{"formula": "clean TiN(100)", "case": "surface Ti atom (bonded to 5 N, and to Sn of the adsorbate; 0.1 Å below the adsorbate-free surface's top heavy atom) beside reacted Sn(NMe2)4 (split into C6H18N3Sn (on Ti) and C2H6N (on Ti)), surface concentration Γ = 0.86 nm⁻²", "xc": "RPBE ΔSCF on r2SCAN+rVV10 geometries", "remark": "its lab check passed, but had no case like this; its calibration, in a metal, may not carry over; other products may be lower", "Ti 2p3/2 binding energy (referenced to the Fermi level, calibrated to one measured line) [eV]": 454.69}